Q: What does RPBE on r²SCAN geometries give for In_Mo in a-MoN (avg. over sites) (remark: not checked against measurements; a learned potential made the glass; other atoms move most in some hops; some hops end in hardly any well; sites were chosen for an easy hop of the host's atom)?
A: The barrier to hop into a neighbouring Mo vacancy is 0.50 eV.

Q: What does rev-vdW-DF2//r²SCAN+rVV10 give for the reaction O-Ti(NMe2)3* + O3 → O-Ti(NMe2)2(NMeCH2-OOOH)* (oxidant's insertion; following O-H* + Ti(NMe2)4 → O-Ti(NMe2)3* + HNMe2; the grafted Ti is bonded to one O of the surface) on anatase TiO$_2$(001) surface hydroxylated with 4.7 singly coordinated (terminal) OH per nm² (A = 1.28 nm² per surface cell) (remark: not checked against measurements; an electron probably moves on adsorption; its electronic state is in doubt; one determinant describes ozone poorly; the starting surface has a lower form; the surface has already gained unpaired spins)?
A: The activation barrier (from the adsorbed state) is 0.15 eV and the overall barrier (largest rise from any state to a later one) is 0.15 eV.

Q: What does r²SCAN+rVV10 on rev-vdW-DF2 geometries give for an ordered monolayer of the silanetriol C11H26O3Si (O-H* + R-Si(OH)3 → O-Si(OH)2R* + H2O, R = undecyl) on 4H-SiC(0001), with one OH on each top Si atom (4.88 molecules per nm², 2 per cell) (remark: this kind of calculation missed its lab check; on the hexagonally stacked one of this polytype's two terraces; such changes were mostly too negative; the silanes aren't cross-linked; the uncoated slab has two close forms, which differ in work function)?
A: The change in work function on coating (the step in the vacuum level, with no band bending) is 0.69 eV.

Q: What does harmonic transition-state theory on rev-vdW-DF2 give for the splitting of AlH(CH$_3$)$_2$* into AlH(CH$_3$)* and CH$_3$* on the aluminum-terminated (110) face of Al$_3$Ta already carrying 5.7 adsorbed iodine atoms per square nanometer (in-plane cell area 1.4 nm²) (remark: this method missed its lab check on clean surfaces' barriers; the layer rearranges into a higher form than its reference, and a lower one may exist; any barrier to entering the layer is left out; only an estimate, as no saddle converged; further bonds break past the saddle)?
A: The log10 of the reaction probability per collision from the gas (300 °C, if the layer doesn't block it) is 0.0.

Task: estimate the r2SCAN result for an In atom (bonded to 5 O; 2.59 Å from the defect) at interstitial H (charge +1; as a hydroxyl; nearest metals Ga at 2.4 Å, Ga at 2.6 Å, In at 2.6 Å, Zn at 2.8 Å and In at 3.3 Å) in amorphous oxide with a metal composition of In:Ga:Zn = 1:4:1 (remark: such values missed their lab check, which had only other elements; a learned potential made the glass; includes a lasting rearrangement of the glass).
Answer: quadrupole coupling C_Q of ¹¹⁵In 244 MHz and field-gradient asymmetry η 0.24

Task: estimate the RPBE on r²SCAN geometries result for vacancy-assisted Cr migration in titanium silicide TiSi [Pnma] (Ti-site substitution plus Ti vacancy, b < c < a cell convention).
Answer: magnetic moment of Cr (at the transition state) 1.84 μB

Task: estimate the r2SCAN result for an O atom (bonded to 2 Ga and 1 Zn; 3.31 Å from the defect) at interstitial H (charge -1; as H on metal; nearest metals Ga at 1.6 Å, Zn at 1.9 Å, Ga at 3.0 Å, Ga at 3.2 Å and Ga at 3.2 Å) in amorphous Ga-Zn-O with Ga:Zn = 5:1 (remark: not checked against measurements; a learned potential made the glass; usually not the lowest form at this charge; without the cell's charged background, about 0.2 eV higher per unit of positive charge; with the core hole its sign may differ).
Answer: initial-state O 1s binding-energy shift (relative to its element's mean in the defect-free film) -0.29 eV and initial-state O 1s binding-energy shift (relative to the same atom without the defect) -0.15 eV

Q: What does HSE06 ΔSCF on r²SCAN+rVV10 geometries give for a Hf atom (in a molecule with no bond to the surface; bonded to 2 Cl and 10 C) of intact adsorbed HfCp2Cl2 on β-Si3N4(0001) with 6.0 NH2 and 6.0 NH per nm² (coverage 0.67 per nm²) (remark: not checked against measurements; less sure for a transition metal in a compound)?
A: The core-level Hf 4f7/2 binding-energy shift (relative to Hf bonded to 2 Cl and 10 C in gaseous HfCp2Cl2) is -1.15 eV.

Task: estimate the PBE0-D3(BJ)/SMD//B3LYP-D4 with no outer waters result for the aqueous conversion of [Sr(C3H3O4)(H2O)6]⁺ (dodecahedral, singlet, ligand bound by 2 carboxyl O, protonated at carboxyl O) to [Sr(C3H3O4)(H2O)5]⁺ (pentagonal bipyramidal, singlet, ligand bound by 2 carboxyl O, protonated at carboxyl O) (balanced by liquid water; ligand, in any protonation state: malonate) (remark: not checked against measurements).
Answer: standard Gibbs energy change at 25 °C 3.2 kJ/mol

Task: estimate the TASK on r²SCAN+rVV10 geometries result for the TiN/o-Hf$_{0.5}$Zr$_{0.5}$O$_2$/TiN stack in short circuit ((001)-oriented Pca2_1 film, Ti-terminated (111) electrodes) (8 cation planes thick, ordered alloy, rock-salt TiN strained to fit the film, single domain, polarization counted from cubic fluorite, with Al in place of all the outermost cations and 1/2 O removed for each outermost cation at its top interface, polarized toward the top interface) (remark: not checked against measurements; an interface reacted).
Answer: out-of-plane electric field in the film (negative if it opposes the polarization) -2.6 MV/cm

Q: What does r2SCAN give for an O atom (bonded to 2 In and 2 Zn; 2.94 Å from the defect) at an O vacancy with one H 4.1 Å away (charge -1; as H on metal; the missing O was bonded to 3 In and 1 Ga; the metals nearest to the vacant site are In at 1.6 Å, In at 1.7 Å, In at 2.5 Å, In at 3.3 Å and In at 3.4 Å) in amorphous In-Ga-Zn oxide (In:Ga:Zn = 4:1:1) (remark: such values missed their lab check; a learned potential made the glass; it may ionize in a larger cell; metals trap two of the electrons, and in HSE06 such forms are almost never as stable as charge +1)?
A: The quadrupole coupling C_Q of ¹⁷O is -1.96 MHz and the field-gradient asymmetry η is 0.44.

Q: What does RPBE give for O transport along the Σ9 (114) symmetric [1$\bar{1}$0]-tilt grain boundary in face-centered cubic Au (remark: the same calculation in r2SCAN missed its lab check)?
A: The segregation energy from its most stable site in bulk Au (negative if bound) is -0.34 eV.

Task: estimate the r2SCAN result for a Ga vacancy with added 2 H near the interface of pseudomorphic Al0.25Ga0.75N on GaN(0001) (4.2 Å into the Al0.25Ga0.75N from interface 1, the Ga face, (0001), of GaN against Al0.25Ga0.75N) (remark: one site in one model; the defect moves or rebonds away from this site; a broken-symmetry spin state; not checked against measurements).
Answer: binding energy (positive if bound) relative to 2 separate atoms of interstitial H 5.0 Å into the Al0.25Ga0.75N (Fermi level at the VBM of GaN) 4.41 eV

Task: estimate the r²SCAN ΔSCF on r²SCAN+rVV10 geometries result for a Zn atom (in C2H5Zn; bonded to C, and to 3 Ag of the surface) of the adsorbed product of the step ZnEt2 → ZnEt* + Et* on adsorbate-free Ag(111) (adsorption density 0.87 nm⁻²) (remark: not checked against measurements; the product may have lower forms).
Answer: core-level Zn 2p3/2 binding-energy shift (relative to Zn bonded to 2 C in gaseous ZnEt2, after adding the adsorbate-free surface's work function) -2.51 eV, initial-state part of the Zn 2p3/2 shift (relative to Zn bonded to 2 C in gaseous ZnEt2, after adding the adsorbate-free surface's work function) 0.44 eV and final-state (screening) part of the Zn 2p3/2 shift (relative to Zn bonded to 2 C in gaseous ZnEt2, after adding the adsorbate-free surface's work function) -2.95 eV

Task: estimate the PBEsol on HSE06 geometries result for a La$_\text{Hf}$-Ta$_\text{Hf}$ pair in o-HfO$_2$ [Pca2$_1$] (charge +1, spin 1/2, about C1 symmetry, nucleus: Ta with 7 O at 1.93 to 2.24 Å, part of the defect, 5.1 Å from the atom with the most spin) (remark: transition-metal guests' couplings missed their lab check; a lower, rearranged state exists; the PAW potential made test molecules' isotropic parts too large; the electron may be partly the host's own; the isotropic part lacks core polarization).
Answer: isotropic ¹⁸¹Ta hyperfine coupling a -2.06 MHz

Q: What does r²SCAN with semicore states give for an O atom (bonded to 2 In and 1 Zn at 1.96 to 2.14 Å) in amorphous oxide with a metal composition of In:Ga:Zn = 5:1:3 (defect-free, melt-quenched sample 6) (remark: such values missed their lab check; a learned potential made the glass)?
A: The quadrupole coupling C_Q of ¹⁷O is 4.01 MHz.